Relaxed structures from a DFT study of Cr on Ge's site at the Lomer edge dislocation in Ge (Fd-3m)

They can include metastable forms and reference structures, such as a clean host or a free molecule. Learned potentials proposed many of the starting structures, and made any amorphous part.

The defect in the dipole's cell (CrGe559, net moment 3.9 μB), relaxed in r2SCAN:
560
Lattice="19.962 -20.1924 -2.0262 19.9653 20.1924 1.9898 0 0 16.0607" pbc="T T T"
Ge 12.607 -12.165 -0.067
Ge 20.044 -18.033 -0.019
Ge 22.15 -16.591 -0.023
Ge 18.162 -16.549 -0.021
Ge 20.486 -12.272 -0.023
Ge 24.499 -12.269 -0.026
Ge 16.585 -12.21 -0.018
Ge 10.647 -10.767 -0.012
Ge 14.618 -10.82 -0.043
Ge 18.557 -10.791 -0.018
Ge 22.496 -10.819 -0.025
Ge 26.568 -10.844 -0.027
Ge 8.648 -6.78 -0.01
Ge 12.643 -6.779 -0.017
Ge 16.518 -6.619 -0.019
Ge 20.402 -6.485 -0.022
Ge 24.438 -6.437 -0.028
Ge 28.564 -6.297 -0.028
Ge 32.662 -6.302 -0.03
Ge 10.645 -5.482 -0.012
Ge 6.783 -5.271 -0.009
Ge 14.509 -5.272 -0.015
Ge 18.356 -5.062 -0.02
Ge 22.343 -5.023 -0.024
Ge 26.411 -4.935 -0.03
Ge 34.818 -4.948 -0.032
Ge 30.616 -4.766 -0.031
Ge 9.401 -1.315 -0.01
Ge 11.895 -1.317 -0.009
Ge 5.638 -0.824 -0.004
Ge 15.658 -0.822 -0.017
Ge 1.606 -0.744 -0.002
Ge 19.697 -0.74 -0.02
Ge 23.755 -0.662 -0.029
Ge 37.495 -0.684 -0.036
Ge 27.894 -0.498 0.015
Ge 33.404 -0.543 -0.028
Ge 30.603 4.229 1.946
Ge 19.683 -19.442 1.988
Ge 22.335 -15.156 1.985
Ge 18.355 -15.131 1.988
Ge 20.394 -13.698 1.986
Ge 24.425 -13.737 1.982
Ge 16.521 -13.574 1.994
Ge 14.644 -9.46 1.968
Ge 10.649 -9.431 1.996
Ge 18.564 -9.396 1.988
Ge 22.502 -9.364 1.982
Ge 26.572 -9.338 1.98
Ge 30.609 -9.331 1.979
Ge 8.632 -8.112 1.996
Ge 12.66 -8.108 1.993
Ge 16.573 -8.004 1.98
Ge 20.491 -7.914 1.985
Ge 24.504 -7.91 1.979
Ge 28.584 -7.82 1.978
Ge 10.647 -4.182 1.998
Ge 6.873 -3.909 1.999
Ge 14.425 -3.91 1.993
Ge 18.173 -3.646 1.989
Ge 22.17 -3.584 1.98
Ge 26.287 -3.479 1.982
Ge 34.949 -3.485 1.977
Ge 30.623 -3.249 1.992
Ge 8.875 -2.605 1.996
Ge 12.42 -2.608 1.998
Ge 5.195 -2.222 2.003
Ge 16.101 -2.222 1.991
Ge 20.052 -2.154 1.988
Ge 24.088 -2.091 1.979
Ge 37.146 -2.102 1.972
Ge 28.28 -1.974 1.995
Ge 32.975 -1.963 1.979
Ge 8.276 1.97 2.001
Ge 13.017 1.968 1.995
Ge 4.106 2.112 2.004
Ge 17.187 2.112 1.991
Ge 21.212 2.161 1.988
Ge 25.154 2.231 1.987
Ge 36.052 2.228 1.975
Ge 28.854 2.632 2.017
Ge 32.373 2.639 1.998
Ge 10.645 3.239 1.998
Ge 6.303 3.495 2
Ge 14.987 3.495 1.995
Ge 19.103 3.602 1.991
Ge 23.082 3.657 1.987
Ge 26.834 3.913 1.979
Ge 34.383 3.925 1.977
Ge 8.62 7.83 1.999
Ge 12.671 7.829 1.997
Ge 16.752 7.922 1.994
Ge 20.757 7.932 1.996
Ge 24.66 7.987 1.986
Ge 28.617 8.09 1.968
Ge 10.645 9.338 1.997
Ge 14.683 9.347 1.995
Ge 18.748 9.379 1.996
Ge 22.689 9.407 1.989
Ge 26.603 9.408 1.975
Ge 24.738 13.579 1.983
Ge 16.828 13.747 1.995
Ge 20.858 13.705 1.991
Ge 22.9 15.133 1.987
Ge 18.918 15.165 1.992
Ge 20.047 -18.033 3.996
Ge 22.153 -16.59 3.992
Ge 18.167 -16.548 3.995
Ge 20.493 -12.269 3.994
Ge 24.502 -12.269 3.99
Ge 16.595 -12.203 4
Ge 12.659 -12.085 4.003
Ge 10.644 -10.764 4.005
Ge 14.662 -10.766 4
Ge 18.567 -10.786 3.998
Ge 22.501 -10.816 3.991
Ge 26.57 -10.844 3.988
Ge 8.649 -6.784 4.007
Ge 12.648 -6.779 4.002
Ge 16.507 -6.638 3.999
Ge 20.4 -6.486 3.992
Ge 24.43 -6.446 3.989
Ge 28.561 -6.304 3.989
Ge 32.666 -6.311 3.99
Ge 10.646 -5.486 4.005
Ge 6.785 -5.272 4.007
Ge 14.512 -5.271 4.002
Ge 18.346 -5.075 3.996
Ge 22.34 -5.023 3.989
Ge 26.403 -4.949 3.988
Ge 34.817 -4.95 3.984
Ge 30.618 -4.782 3.993
Ge 9.401 -1.316 4.004
Ge 11.894 -1.318 4.005
Ge 5.639 -0.824 4.011
Ge 15.655 -0.826 3.999
Ge 1.607 -0.745 4.014
Ge 19.688 -0.746 3.996
Ge 23.734 -0.685 3.994
Ge 37.492 -0.685 3.981
Ge 27.84 -0.557 3.993
Ge 33.388 -0.545 3.984
Ge 7.868 0.552 4.008
Ge 13.426 0.551 4.002
Ge 3.763 0.693 4.011
Ge 17.53 0.694 3.998
Ge 21.573 0.751 3.995
Ge 25.611 0.831 3.993
Ge 35.614 0.83 3.98
Ge 29.365 1.314 3.996
Ge 31.857 1.323 3.987
Ge 10.646 4.776 4.005
Ge 6.437 4.959 4.008
Ge 14.855 4.957 4.002
Ge 18.919 5.036 3.999
Ge 22.896 5.066 3.998
Ge 26.747 5.274 3.986
Ge 34.477 5.278 3.987
Ge 30.61 5.479 3.988
Ge 8.594 6.31 4.006
Ge 12.697 6.309 4.004
Ge 16.828 6.454 4.001
Ge 20.857 6.499 4
Ge 24.735 6.616 3.993
Ge 28.615 6.78 3.989
Ge 32.601 6.776 3.984
Ge 18.75 10.83 4.003
Ge 22.69 10.799 3.996
Ge 26.596 10.754 3.983
Ge 14.685 10.851 4.003
Ge 24.67 12.206 3.988
Ge 16.75 12.28 4.003
Ge 20.762 12.279 3.999
Ge 12.673 12.37 4.004
Ge 19.1 16.6 3.999
Ge 23.087 16.551 3.996
Ge 21.208 18.039 3.995
Ge 19.683 -19.442 6.003
Ge 22.335 -15.156 6.001
Ge 18.356 -15.131 6.004
Ge 20.394 -13.697 6.001
Ge 24.425 -13.736 5.998
Ge 16.521 -13.575 6.005
Ge 14.644 -9.46 6.033
Ge 10.65 -9.43 6.014
Ge 18.565 -9.394 6.007
Ge 22.501 -9.365 6.001
Ge 26.57 -9.34 5.997
Ge 30.609 -9.333 5.995
Ge 8.631 -8.112 6.018
Ge 12.66 -8.107 6.011
Ge 16.573 -8.003 6.02
Ge 20.492 -7.911 6.004
Ge 24.502 -7.913 5.999
Ge 28.583 -7.824 5.996
Ge 10.646 -4.182 6.012
Ge 6.873 -3.91 6.015
Ge 14.423 -3.911 6.011
Ge 18.169 -3.649 6.002
Ge 22.158 -3.594 6
Ge 26.272 -3.49 5.997
Ge 34.949 -3.487 5.992
Ge 30.613 -3.238 5.994
Ge 8.875 -2.605 6.011
Ge 12.419 -2.608 6.013
Ge 5.195 -2.222 6.018
Ge 16.099 -2.223 6.007
Ge 20.047 -2.158 6.003
Ge 24.074 -2.104 6.002
Ge 37.147 -2.104 5.987
Ge 28.242 -1.967 5.997
Ge 32.978 -1.962 5.991
Ge 8.277 1.97 6.016
Ge 13.017 1.968 6.01
Ge 4.107 2.112 6.019
Ge 17.186 2.112 6.006
Ge 21.208 2.157 6.003
Ge 25.163 2.227 6.001
Ge 36.057 2.227 5.989
Ge 28.831 2.604 5.994
Ge 32.382 2.607 5.996
Ge 10.645 3.24 6.013
Ge 6.305 3.496 6.015
Ge 14.987 3.494 6.01
Ge 19.102 3.602 6.007
Ge 23.085 3.646 6.004
Ge 26.835 3.919 5.998
Ge 34.381 3.916 5.992
Ge 30.604 4.175 5.995
Ge 8.621 7.83 6.014
Ge 12.672 7.829 6.012
Ge 16.753 7.921 6.009
Ge 20.761 7.926 6.005
Ge 24.663 7.985 6.001
Ge 28.595 8.107 5.997
Ge 10.646 9.338 6.012
Ge 14.685 9.345 6.01
Ge 18.751 9.376 6.008
Ge 22.691 9.404 6.002
Ge 26.59 9.427 5.999
Ge 24.741 13.575 6
Ge 16.827 13.748 6.01
Ge 20.859 13.706 6.006
Ge 22.903 15.131 6.002
Ge 18.918 15.166 6.006
Ge 20.044 -18.033 8.011
Ge 22.15 -16.591 8.007
Ge 18.162 -16.549 8.01
Ge 20.485 -12.272 8.012
Ge 24.499 -12.27 8.007
Ge 16.585 -12.21 8.016
Ge 10.648 -10.766 8.02
Ge 14.617 -10.82 8.043
Ge 18.557 -10.79 8.013
Ge 22.496 -10.818 8.009
Ge 26.568 -10.844 8.006
Ge 8.648 -6.78 8.025
Ge 12.643 -6.779 8.021
Ge 16.518 -6.618 8.019
Ge 20.402 -6.484 8.013
Ge 24.431 -6.445 8.007
Ge 28.561 -6.304 8.003
Ge 32.666 -6.311 7.996
Ge 10.645 -5.482 8.021
Ge 6.783 -5.27 8.023
Ge 14.509 -5.272 8.02
Ge 18.355 -5.061 8.015
Ge 22.342 -5.022 8.013
Ge 34.818 -4.95 7.999
Ge 26.404 -4.948 8.007
Ge 30.619 -4.782 7.995
Ge 9.401 -1.316 8.019
Ge 11.894 -1.317 8.02
Ge 5.639 -0.824 8.026
Ge 15.655 -0.824 8.015
Ge 1.607 -0.745 8.029
Ge 19.688 -0.747 8.012
Ge 23.734 -0.685 8.009
Ge 37.492 -0.685 7.995
Ge 27.84 -0.557 8.003
Ge 33.388 -0.545 8
Ge 7.867 0.552 8.023
Ge 13.425 0.552 8.017
Ge 3.763 0.693 8.027
Ge 17.531 0.694 8.014
Ge 21.573 0.75 8.012
Ge 25.611 0.831 8.009
Ge 35.614 0.83 7.996
Ge 29.365 1.314 7.993
Ge 31.857 1.323 8.004
Ge 10.646 4.776 8.021
Ge 6.437 4.959 8.024
Ge 14.855 4.957 8.018
Ge 18.919 5.036 8.015
Ge 22.896 5.066 8.01
Ge 26.748 5.274 8.009
Ge 34.477 5.277 7.998
Ge 30.61 5.479 8.002
Ge 8.594 6.31 8.022
Ge 12.697 6.309 8.02
Ge 16.827 6.454 8.017
Ge 20.857 6.499 8.012
Ge 24.735 6.615 8.008
Ge 28.616 6.78 8.006
Ge 32.602 6.776 8.001
Ge 14.688 10.846 8.018
Ge 18.751 10.831 8.014
Ge 22.69 10.799 8.009
Ge 26.596 10.755 8.016
Ge 24.67 12.207 8.01
Ge 16.751 12.28 8.016
Ge 20.762 12.279 8.012
Ge 12.677 12.361 8.019
Ge 19.101 16.599 8.015
Ge 23.087 16.55 8.011
Ge 21.208 18.038 8.01
Ge 12.607 -12.166 8.073
Ge 19.681 -19.441 10.018
Ge 22.326 -15.157 10.017
Ge 18.338 -15.135 10.022
Ge 20.382 -13.702 10.018
Ge 24.419 -13.738 10.014
Ge 16.505 -13.577 10.022
Ge 10.644 -9.439 10.035
Ge 14.651 -9.448 10.029
Ge 18.563 -9.397 10.021
Ge 22.503 -9.363 10.017
Ge 26.572 -9.338 10.013
Ge 30.609 -9.331 10.01
Ge 8.631 -8.113 10.031
Ge 12.655 -8.113 10.028
Ge 16.579 -7.996 10.024
Ge 20.491 -7.914 10.019
Ge 24.504 -7.91 10.017
Ge 28.584 -7.82 10.013
Ge 10.647 -4.179 10.028
Ge 6.873 -3.908 10.031
Ge 14.424 -3.908 10.026
Ge 18.177 -3.64 10.022
Ge 22.171 -3.583 10.022
Ge 26.289 -3.479 10.012
Ge 34.95 -3.486 10.007
Ge 30.624 -3.25 9.997
Ge 8.874 -2.603 10.027
Ge 12.42 -2.606 10.029
Ge 5.194 -2.221 10.034
Ge 16.102 -2.22 10.023
Ge 20.055 -2.15 10.024
Ge 24.09 -2.09 10.025
Ge 37.146 -2.102 10.003
Ge 28.282 -1.975 9.999
Ge 32.975 -1.963 10.005
Ge 8.275 1.97 10.031
Ge 13.017 1.969 10.025
Ge 4.105 2.112 10.035
Ge 17.188 2.113 10.021
Ge 21.212 2.161 10.019
Ge 25.154 2.229 10.015
Ge 36.053 2.228 10.002
Ge 28.855 2.633 9.972
Ge 32.373 2.639 9.994
Ge 10.645 3.239 10.028
Ge 6.303 3.495 10.031
Ge 14.987 3.495 10.026
Ge 19.103 3.602 10.023
Ge 23.083 3.657 10.022
Ge 26.835 3.912 10.016
Ge 34.384 3.924 10.007
Ge 30.604 4.23 10.043
Ge 8.619 7.829 10.03
Ge 12.671 7.828 10.028
Ge 16.753 7.921 10.025
Ge 20.757 7.933 10.014
Ge 24.661 7.986 10.016
Ge 28.617 8.091 10.026
Ge 10.645 9.338 10.029
Ge 14.684 9.345 10.027
Ge 18.748 9.38 10.02
Ge 22.69 9.406 10.015
Ge 26.602 9.408 10.024
Ge 24.737 13.58 10.017
Ge 16.828 13.746 10.025
Ge 20.858 13.705 10.022
Ge 22.9 15.134 10.019
Ge 18.918 15.166 10.022
Ge 20.011 -18.029 12.027
Ge 18.113 -16.553 12.026
Ge 22.13 -16.592 12.023
Ge 20.487 -12.271 12.025
Ge 24.499 -12.269 12.021
Ge 16.586 -12.209 12.03
Ge 12.635 -12.14 12.033
Ge 14.634 -10.799 12.03
Ge 18.558 -10.791 12.028
Ge 22.497 -10.819 12.023
Ge 26.568 -10.844 12.02
Ge 8.648 -6.78 12.038
Ge 12.644 -6.778 12.033
Ge 16.517 -6.62 12.03
Ge 20.402 -6.485 12.025
Ge 24.438 -6.437 12.024
Ge 28.564 -6.297 12.019
Ge 32.662 -6.302 12.017
Ge 10.645 -5.482 12.035
Ge 6.783 -5.27 12.037
Ge 14.51 -5.271 12.033
Ge 18.355 -5.063 12.028
Ge 22.343 -5.023 12.026
Ge 26.411 -4.935 12.025
Ge 34.818 -4.949 12.015
Ge 30.616 -4.766 12.02
Ge 9.401 -1.314 12.035
Ge 11.895 -1.315 12.036
Ge 5.638 -0.823 12.042
Ge 15.658 -0.822 12.031
Ge 1.606 -0.743 12.045
Ge 19.699 -0.737 12.031
Ge 23.756 -0.661 12.033
Ge 37.496 -0.684 12.012
Ge 27.896 -0.501 11.98
Ge 33.405 -0.544 12.011
Ge 7.867 0.553 12.039
Ge 13.427 0.553 12.032
Ge 3.761 0.694 12.042
Ge 17.536 0.696 12.03
Ge 21.586 0.761 12.032
Ge 35.615 0.827 12.009
Ge 25.641 0.858 12.032
Ge 29.483 1.396 11.976
Ge 31.951 1.383 12.039
Ge 10.644 4.777 12.036
Ge 6.432 4.958 12.039
Ge 14.854 4.958 12.033
Ge 18.918 5.038 12.03
Ge 22.875 5.082 12.024
Ge 26.749 5.31 12
Ge 34.455 5.284 12.018
Ge 8.591 6.309 12.038
Ge 12.695 6.309 12.035
Ge 16.826 6.453 12.033
Ge 20.846 6.511 12.021
Ge 24.721 6.618 12.022
Ge 28.677 6.732 12.016
Ge 18.751 10.828 12.031
Ge 22.689 10.797 12.025
Ge 26.594 10.756 12.026
Ge 14.684 10.851 12.034
Ge 24.668 12.206 12.023
Ge 16.751 12.279 12.032
Ge 20.761 12.278 12.028
Ge 12.673 12.37 12.035
Ge 19.1 16.6 12.031
Ge 23.086 16.552 12.028
Ge 21.207 18.04 12.026
Ge 32.478 6.647 12.068
Ge 30.535 5.208 12.253
Ge 19.681 -19.442 14.034
Ge 22.327 -15.157 14.03
Ge 18.339 -15.134 14.03
Ge 20.383 -13.702 14.03
Ge 24.42 -13.738 14.028
Ge 16.506 -13.577 14.037
Ge 10.644 -9.439 14.035
Ge 14.651 -9.448 14.032
Ge 18.564 -9.397 14.035
Ge 22.503 -9.363 14.029
Ge 26.573 -9.337 14.027
Ge 30.609 -9.33 14.025
Ge 8.631 -8.113 14.043
Ge 12.655 -8.113 14.037
Ge 16.579 -7.996 14.036
Ge 20.492 -7.914 14.033
Ge 24.505 -7.91 14.028
Ge 28.585 -7.818 14.026
Ge 10.647 -4.179 14.042
Ge 6.873 -3.908 14.045
Ge 14.424 -3.908 14.04
Ge 18.177 -3.641 14.034
Ge 22.169 -3.585 14.031
Ge 26.295 -3.457 14.028
Ge 34.95 -3.485 14.022
Ge 30.615 -3.22 14.025
Ge 8.875 -2.603 14.042
Ge 12.42 -2.606 14.043
Ge 5.195 -2.221 14.048
Ge 16.102 -2.221 14.037
Ge 20.055 -2.152 14.035
Ge 24.084 -2.093 14.032
Ge 37.148 -2.104 14.018
Ge 32.984 -1.953 14.022
Ge 28.262 -1.909 14.028
Ge 28.07 1.71 14.024
Ge 8.272 1.97 14.046
Ge 13.019 1.969 14.04
Ge 4.093 2.114 14.05
Ge 17.199 2.116 14.037
Ge 21.246 2.18 14.035
Ge 35.977 2.231 14.019
Ge 25.263 2.335 14.032
Ge 32.189 2.794 14.026
Ge 10.643 3.241 14.044
Ge 6.296 3.495 14.046
Ge 14.992 3.495 14.041
Cr 29.851 3.54 14.026
Ge 19.121 3.604 14.038
Ge 23.111 3.697 14.035
Ge 34.296 3.931 14.022
Ge 27.068 4.018 14.028
Ge 8.62 7.83 14.045
Ge 12.67 7.829 14.042
Ge 16.751 7.922 14.04
Ge 20.757 7.928 14.036
Ge 24.66 7.987 14.031
Ge 28.595 8.067 14.027
Ge 10.645 9.339 14.044
Ge 14.683 9.347 14.041
Ge 18.749 9.377 14.039
Ge 22.688 9.404 14.033
Ge 26.601 9.409 14.03
Ge 30.601 9.404 14.025
Ge 24.738 13.578 14.031
Ge 16.828 13.746 14.04
Ge 20.858 13.705 14.037
Ge 22.9 15.133 14.034
Ge 18.919 15.165 14.037
Ge 30.537 5.21 15.799
Ge 13.427 0.552 16.048
Ge 17.535 0.696 16.044
Ge 21.584 0.759 16.037
Ge 35.614 0.826 16.028
Ge 25.639 0.859 16.031
Ge 31.951 1.383 16.012
Ge 14.854 4.958 16.048
Ge 18.918 5.038 16.045
Ge 22.876 5.082 16.045
Ge 34.456 5.284 16.027
Ge 12.695 6.309 16.05
Ge 16.826 6.454 16.047
Ge 24.721 6.62 16.04
Ge 32.479 6.648 15.977
Ge 28.676 6.731 16.037
Ge 18.751 10.829 16.047
Ge 22.689 10.797 16.04
Ge 26.594 10.756 16.034
Ge 14.684 10.852 16.049
Ge 24.668 12.206 16.037
Ge 16.751 12.279 16.048
Ge 20.761 12.278 16.044
Ge 12.673 12.37 16.05
Ge 19.102 16.599 16.045
Ge 23.087 16.551 16.042
Ge 21.208 18.039 16.041
Ge 7.867 0.552 16.054
Ge 3.761 0.693 16.057
Ge 29.482 1.397 16.073
Ge 10.644 4.777 16.052
Ge 6.433 4.959 16.054
Ge 26.748 5.31 16.056
Ge 8.591 6.31 16.052
Ge 20.846 6.51 16.051
